{"formula": "monoclinic AgAu7CuSn2", "sg": "#8", "xc": "SG4", "density of states within about 0.4 eV of the Fermi energy [states/eV per atom]": 0.326}
{"formula": "Fe4Pt4Ni5", "sg": "P-1", "case": "Ga substituting for Ni (next to 4 Fe and 8 Ni), 1 in 10", "xc": "DFT (r2SCAN)", "density of states within about 0.4 eV of the Fermi energy [states/eV per atom]": 0.679, "spin polarization near the Fermi level [%]": -58.18, "cell spin magnetic moment [Bohr magnetons]": 33.26, "highest spin moment of any atom [Bohr magnetons]": 3.197}
{"formula": "rhombohedral Ca2Pt3Cu", "sg": "#166", "xc": "HISS", "density of states within about 0.4 eV of the Fermi energy [states/eV per atom]": 0.374}
{"formula": "rhombohedral ScZr3Co8", "sg": "#160", "xc": "hybrid DFT (HSE06)", "density of states within about 0.4 eV of the Fermi energy [states/eV per atom]": 0.779}
{"formula": "orthorhombic Sc2SiS", "sg": "#63", "case": "neutral Sc vacancy defect (Vac_{Sc}) (7-fold site), 32-atom simulation cell", "xc": "SOGGA", "density of states within about 0.4 eV of the Fermi energy [states/eV per atom]": 0.493}
{"formula": "monoclinic HfRuGe", "sg": "#9", "xc": "vdW-DF-cx", "density of states within about 0.4 eV of the Fermi energy [states/eV per atom]": 0.385}
{"formula": "Y3PBi2", "sg": "P-3m1", "xc": "vdW-DF-cx", "density of states within about 0.4 eV of the Fermi energy [states/eV per atom]": 0.222}
{"formula": "cubic MgScAu2", "sg": "#225", "case": "neutral Mg vacancy defect (Vac_{Mg}), 64-atom simulation cell", "xc": "DFT (PBEsol)", "density of states within about 0.4 eV of the Fermi energy [states/eV per atom]": 0.529}
{"formula": "orthorhombic FeCo2Al8", "sg": "#71", "case": "neutral Co vacancy defect (Vac_{Co}), 33-atom simulation cell", "xc": "DFT (r2SCAN)", "remark": "not the ground state", "density of states within about 0.4 eV of the Fermi energy [states/eV per atom]": 0.276, "spin polarization near the Fermi level [%]": 12.18, "cell spin magnetic moment [Bohr magnetons]": 4.132, "highest spin moment of any atom [Bohr magnetons]": 1.592}
{"formula": "trigonal Ba2Ag", "sg": "#157", "case": "neutral Ba vacancy defect (Vac_{Ba}) (11-fold site), 27-atom simulation cell", "xc": "DFT (PBEsol)", "density of states within about 0.4 eV of the Fermi energy [states/eV per atom]": 1.084}
{"formula": "tetragonal YMnCrSi2", "sg": "#119", "case": "Lu substituting for Y (Lu_{Y}), 1/5 substitution", "xc": "DFT (PBEsol)", "density of states within about 0.4 eV of the Fermi energy [states/eV per atom]": 0.924, "spin polarization near the Fermi level [%]": 13.67, "cell spin magnetic moment [Bohr magnetons]": 0.904, "highest spin moment of any atom [Bohr magnetons]": 1.883}
{"formula": "trigonal Nb5MoC3N3", "sg": "#156", "xc": "mBEEF", "density of states within about 0.4 eV of the Fermi energy [states/eV per atom]": 0.367}
{"formula": "orthorhombic Co5Ag3", "sg": "#65", "xc": "DFT (PBEsol)", "density of states within about 0.4 eV of the Fermi energy [states/eV per atom]": 1.232, "spin polarization near the Fermi level [%]": -75.37, "highest spin moment of any atom [Bohr magnetons]": 1.723, "magnetocrystalline anisotropy energy E_MCA (positive favors an easy axis) [meV/atom]": 0.017, "magnetocrystalline anisotropy energy density (positive for an easy axis) [MJ/m³]": 0.208, "orbital contribution to the magnetic moment of the most magnetic element [Bohr magnetons]": 0.110}
{"formula": "monoclinic Ta11Ru", "sg": "#12", "case": "neutral Ta vacancy defect (Vac_{Ta}) (site 4 of 5), 24-atom simulation cell", "xc": "DFT (PBEsol)", "density of states within about 0.4 eV of the Fermi energy [states/eV per atom]": 1.078}
{"formula": "orthorhombic Eu2SeS3", "sg": "#44", "xc": "SOGGA", "density of states within about 0.4 eV of the Fermi energy [states/eV per atom]": 1.513, "spin polarization near the Fermi level [%]": 93.99, "highest spin moment of any atom [Bohr magnetons]": 6.238}
{"formula": "trigonal Zr5Te6", "sg": "#164", "xc": "vdW-DF-cx", "density of states within about 0.4 eV of the Fermi energy [states/eV per atom]": 0.620}